AuAlSeS (P-1, triclinic) was studied in hybrid DFT (HSE06), where its theoretical energy gap equals 1.38 eV.
Zr3Ti2Zn (P4/mmm, tetragonal) was studied in LDA (VWN), where its near-Fermi-level density of states (DOS, window half-width ≈ 0.2 eV) equals 1.461 states/eV per atom.
CsRb3Au2Bi2 (Pm, monoclinic) was studied in DFT (r2SCAN), where its volume per atom equals 41.0 Å^3/atom.
Within HSEsol, NiSn (P63/mmc, hexagonal) (+0.75% uniaxial strain along [0001]) is found to have a near-Fermi-level density of states (DOS, window half-width ≈ 0.2 eV) of 0.384 states/eV per atom, a ⟨vF⟩ of 9.573 10⁵ m/s, an elastic strain energy of 0.407 meV per atom and a longitudinal stress in uniaxial tension (+) or compression (−) of 1.146 GPa.